hydroxylated monoclinic HfO2(-111), with 2.3 terminal OH and 2.3 bridging OH per nm², surface Hf atom (bonded to 6 O, and to C of the adsorbate; 1.6 Å below the adsorbate-free surface's top heavy atom) beside intact adsorbed (2,4-dimethylpentadienyl)(ethylcyclopentadienyl)ruthenium, coverage 0.76 per nm²
functional: HSE06 ΔSCF on r2SCAN+rVV10 geometries
remark: its lab check passed, but had no case like this; less sure for a transition metal in a compound
Hf 4f7/2 core-level shift with respect to the substrate line: 0.23 eV